Computed values

When a substitutional Zn impurity in cubic diamond (C) (charge q = 0, 2S = 2, n_def = 1×10²⁰ cm⁻³) is calculated with PBEsol (partly with r²SCAN force constants) + T-matrix and Boltzmann transport (remark: the same calculation in r2SCAN missed its lab check; leaves out scattering by the defect's spin or reorientation; rough, as its spin state depends on the k-points), the mode-averaged phonon-defect scattering rate at 4 THz with only the interatomic force constants (IFCs) perturbed is 420 ns⁻¹, the mode-averaged phonon-defect scattering rate at 6 THz with only the interatomic force constants (IFCs) perturbed is 530 ns⁻¹, the mode-averaged phonon-defect scattering rate at 8 THz with only the interatomic force constants (IFCs) perturbed is 180 ns⁻¹, the mode-averaged phonon-defect scattering rate at 12 THz with only the interatomic force constants (IFCs) perturbed is 130 ns⁻¹, the mode-averaged phonon-defect scattering rate at 16 THz with only the interatomic force constants (IFCs) perturbed is 200 ns⁻¹ and the mode-averaged phonon-defect scattering rate at 24 THz with only the interatomic force constants (IFCs) perturbed is 120 ns⁻¹.

We ran DD-PBE0 on HSE06 geometries on N on O's site next to N on O's site in hexagonal La2O3 (P-3m1) (charge +3, spin 1/2, on the O site with 4 La at a mean 2.39 Å and the O site with 4 La at a mean 2.39 Å, about Ci symmetry) and found that its net unpaired spin on all lanthanum atoms combined is 0.07 electrons, its net unpaired spin on all nitrogen atoms combined is 0.83 electrons and its net unpaired spin on all oxygen atoms combined is 0.10 electrons.

When the TaCl5* → TaCl4* + Cl* elementary reaction on Si-terminated TaSi2 ((10-12) facet) with an Cl precoverage of 7.9 per nm² (slab area 1.53 × 10⁻¹⁴ cm² per cell) is calculated with rev-vdW-DF2 (remark: this method missed its lab check on clean surfaces' barriers; the surface itself rearranges; the layer rearranges into a lower form than its reference; the layer has a lower arrangement that the search missed; the saddle has no imaginary mode on a rigid slab; counts from the reactant's rearranged layer; the top may be too high, as its layer is in a higher form than the reactant's; may include a further rebuilding of the surface), the activation energy from the adsorbed reactant is 1.81 eV.

When the reaction O-Hf(C5H5)(NMe2)2* + O → O-HfO(C5H5)(NMe2)* + NMe2 (ligand's substitution by a radical; following O-H* + HfCp(NMe2)3 → O-Hf(C5H5)(NMe2)2* + HNMe2; the grafted Hf is bonded to two O of the surface) on hydroxylated monoclinic HfO2(-111) with 2.3 terminal and 2.3 bridging OH/nm² (slab model with a 1.31 nm² lateral cell) is calculated with RPBE//r²SCAN+rVV10 (remark: not checked against measurements; other bonds change too), the E_rxn (separated products vs. separated reactants) is -3.89 eV.